DFT results

LAK on r2SCAN geometries run on a-InGaZnO (In:Ga:Zn = 1:2:1), O atom (bonded to 2 Ga and 1 Zn; 2.85 Å from the defect) at an O vacancy holding two H (charge +2; as one H on metal and a hydroxyl; the missing O was bonded to 1 In, 1 Ga and 1 Zn; nearest metals Zn at 1.9 Å, Ga at 2.1 Å, In at 2.9 Å, Ga at 3.3 Å and Ga at 3.3 Å) (remark: such values missed their lab check; a learned potential made the glass) finished: quadrupole coupling C_Q of ¹⁷O = 4.59 MHz
r2SCAN run on a-InGaZnO (In:Ga:Zn = 2:1:3), O atom (bonded to 2 In and 1 Ga; to 2 In, 1 Ga and 1 Zn without the defect; 1.62 Å from the defect) at interstitial H (charge -1; as a hydroxyl; nearest metals Zn at 2.1 Å, Zn at 2.3 Å, Zn at 2.4 Å, In at 2.5 Å and In at 2.7 Å) (remark: such values missed their lab check; a learned potential made the glass; the structure isn't a minimum in HSE06; metals trap two of the electrons, and in HSE06 such forms are almost never as stable as charge +1; includes a lasting rearrangement of the glass) finished: quadrupole coupling C_Q of ¹⁷O = -3.82 MHz, field-gradient asymmetry η = 0.63
HSE06 on r2SCAN geometries run on amorphous In-Ga-Zn oxide (In:Ga:Zn = 4:2:3), O atom (bonded to 3 In and 1 Ga; 3.38 Å from the defect) at an O vacancy holding one H (charge -1; as H on metal; the missing O was bonded to 1 In, 1 Ga and 2 Zn; nearest metals Zn at 1.6 Å, Ga at 1.7 Å, Zn at 2.0 Å, In at 2.6 Å and Zn at 3.2 Å) (remark: such values missed their lab check; a learned potential made the glass; it may ionize in a larger cell; metals trap two of the electrons, and in HSE06 such forms are almost never as stable as charge +1) finished: quadrupole coupling C_Q of ¹⁷O = 1.93 MHz
HSE06 on r2SCAN geometries run on amorphous In-Ga-Zn oxide (In:Ga:Zn = 2:1:1), O atom (bonded to 3 In and 1 Ga; 3.52 Å from the defect) at interstitial H (charge +1; as a hydroxyl; nearest metals Ga at 2.4 Å, Ga at 2.6 Å, Ga at 2.8 Å, In at 3.1 Å and Zn at 3.1 Å) (remark: such values missed their lab check; a learned potential made the glass) finished: quadrupole coupling C_Q of ¹⁷O = -2.99 MHz
HSE06 on r2SCAN geometries run on amorphous In-Ga-O with In:Ga = 1:1, O atom (bonded to 3 In; 3.12 Å from the defect) at an O vacancy with one H 3.7 Å away (charge -1; as H on metal; the missing O was bonded to 1 In and 2 Ga; the metals nearest to the vacant site are In at 1.5 Å, In at 2.0 Å, In at 2.4 Å, In at 3.3 Å and Ga at 3.3 Å) (remark: such values missed their lab check; a learned potential made the glass; it may ionize in a larger cell; metals trap two of the electrons, and in HSE06 such forms are almost never as stable as charge +1) finished: quadrupole coupling C_Q of ¹⁷O = 6.25 MHz
LAK on r2SCAN geometries run on amorphous In-Zn oxide (In:Zn = 2:1), O atom (bonded to 3 In and 1 Zn; 2.45 Å from the defect) at two interstitial H from a split H2 (charge 0; as one H on metal and a hydroxyl; the metals nearest to either H are Zn at 1.8 Å, In at 2.0 Å, Zn at 2.5 Å, In at 2.6 Å and In at 2.6 Å) (remark: such values missed their lab check; a learned potential made the glass) finished: quadrupole coupling C_Q of ¹⁷O = 2.39 MHz
r2SCAN run on a-InGaZnO (In:Ga:Zn = 1:1:2), O atom (bonded to 1 Ga and 3 Zn; 3.04 Å from the defect) at interstitial H (charge +1; as a hydroxyl; nearest metals Ga at 2.5 Å, Zn at 2.6 Å, Ga at 2.7 Å, In at 2.7 Å and In at 2.8 Å) (remark: such values missed their lab check; a learned potential made the glass; includes a lasting rearrangement of the glass; the sign means little, as η is near 1) finished: quadrupole coupling C_Q of ¹⁷O = 3.33 MHz, field-gradient asymmetry η = 0.98
r2SCAN run on amorphous In-Ga-Zn oxide (In:Ga:Zn = 3:1:1), O atom (bonded to 2 In and 2 Zn; to 2 In and 1 Zn without the defect; 2.55 Å from the defect) at an O vacancy with one H 3.9 Å away (charge +1; as H on metal; the missing O was bonded to 1 In and 3 Zn; the metals nearest to the vacant site are Zn at 2.0 Å, Zn at 2.1 Å, Zn at 2.4 Å, In at 2.5 Å and In at 3.0 Å) (remark: such values missed their lab check; a learned potential made the glass; the sign means little, as η is near 1) finished: quadrupole coupling C_Q of ¹⁷O = 4.02 MHz, field-gradient asymmetry η = 0.91
r2SCAN with semicore states run on amorphous In-Ga-O with In:Ga = 2:1, O atom (bonded to 2 In and 1 Ga at 1.85 to 2.28 Å), melt-quench model no. 5, without defects (remark: such values missed their lab check; a learned potential made the glass) finished: quadrupole coupling C_Q of ¹⁷O = 4.92 MHz
LAK on r2SCAN geometries run on In2O3 in the amorphous state, O atom (of a hydroxyl; neighbours In at 2.17 Å (which has 4 O), In at 2.19 Å (6 O); H at 0.975 Å; 0.97 Å from the defect) at interstitial H (charge -1; as a hydroxyl; nearest metals In at 2.5 Å, In at 2.6 Å, In at 2.7 Å, In at 2.9 Å and In at 3.0 Å) (remark: such values missed their lab check; a learned potential made the glass; it may ionize in a larger cell; metals trap two of the electrons, and in HSE06 such forms are almost never as stable as charge +1) finished: quadrupole coupling C_Q of ¹⁷O = -6.08 MHz, field-gradient asymmetry η = 0.21
r2SCAN with semicore states run on amorphous In-Ga-O with In:Ga = 1:5, O atom (bonded to 1 In and 2 Ga at 1.84 to 2.16 Å), melt-quench model no. 4, without defects (remark: such values missed their lab check; a learned potential made the glass) finished: quadrupole coupling C_Q of ¹⁷O = 5.95 MHz
HSE06 on r2SCAN geometries run on a-InGaZnO (In:Ga:Zn = 4:1:1), O atom (bonded to 2 In, 1 Ga and 1 Zn; 3.08 Å from the defect) at an O vacancy with one H 3.7 Å away (charge -1; as H on metal; the missing O was bonded to 4 In; the metals nearest to the vacant site are Ga at 1.7 Å, In at 1.7 Å, In at 1.8 Å, In at 3.2 Å and Zn at 3.6 Å) (remark: such values missed their lab check; a learned potential made the glass; it may ionize in a larger cell; metals trap two of the electrons, and in HSE06 such forms are almost never as stable as charge +1; the sign means little, as η is near 1) finished: quadrupole coupling C_Q of ¹⁷O = 1.31 MHz
r2SCAN with semicore states run on amorphous Ga-Zn-O with Ga:Zn = 2:1, O atom (bonded to 2 Ga and 1 Zn at 1.82 to 1.95 Å), melt-quench model no. 4, without defects (remark: such values missed their lab check; a learned potential made the glass) finished: quadrupole coupling C_Q of ¹⁷O = 5.69 MHz
r2SCAN run on amorphous In-Zn oxide (In:Zn = 1:2), O atom (bonded to 2 In and 1 Zn; 3.09 Å from the defect) at interstitial H (charge -1; as H on metal; nearest metals Zn at 1.7 Å, In at 2.0 Å, Zn at 2.7 Å, In at 2.8 Å and Zn at 2.9 Å) (remark: such values missed their lab check; a learned potential made the glass; usually not the lowest form at this charge; includes a lasting rearrangement of the glass) finished: quadrupole coupling C_Q of ¹⁷O = 3.36 MHz, field-gradient asymmetry η = 0.48
HSE06 on r2SCAN geometries run on amorphous In-Ga-Zn oxide (In:Ga:Zn = 10:1:1), O atom (bonded to 3 In and 1 Ga; to 2 In and 1 Ga without the defect; 2.65 Å from the defect) at two interstitial H from a split H2 (charge 0; as one H on metal and a hydroxyl; the metals nearest to either H are In at 1.9 Å, In at 2.0 Å, In at 2.5 Å, In at 2.6 Å and In at 2.7 Å) (remark: such values missed their lab check; a learned potential made the glass) finished: quadrupole coupling C_Q of ¹⁷O = 3.12 MHz
r2SCAN run on amorphous In-Ga-O with In:Ga = 3:1, O atom (bonded to 3 In and 1 Ga; 3.12 Å from the defect) at interstitial H (charge +1; as a hydroxyl; nearest metals Ga at 2.2 Å, In at 2.6 Å, In at 3.0 Å, Ga at 3.1 Å and In at 3.2 Å) (remark: such values missed their lab check; a learned potential made the glass) finished: quadrupole coupling C_Q of ¹⁷O = -2.00 MHz, field-gradient asymmetry η = 0.74